Task: estimate the ωB97X-D3(BJ) result for the gas-phase reaction Ti(N(CH3)2)4 + cyclo[NHSiH2NHSiH2] → Ti(NHSiH2NHSiH2N(CH3)2)(N(CH3)2)3 (second reactant: a molecular model of a silazane ring of two Si; surface modeled: silicon nitride).
Answer: R_Ti–N (reacting bond in reactant 1) 1.90 angstrom, Ti–N Mayer bond order in the first reactant (reacting bond) 0.96 and net charge on the Ti atom in reactant 1 by Hirshfeld partitioning 0.51 e

Task: estimate the ωB97X-D3(BJ) result for gaseous Ti(NMe2)3(O2CH)⁻ (doublet, anion of: tris(dimethylamido)(formato)titanium).
Answer: Ti–N distance (center to ligand) 1.974 angstrom, distance from the Ti centre to the nearest ligand O atom 2.148 angstrom, maximum centre-to-ligand Ti–O distance 2.495 angstrom, smallest N–Ti–N bond angle 101 deg, widest N–Ti–N angle 121 deg and smallest ∠(N–Ti–O) 90 deg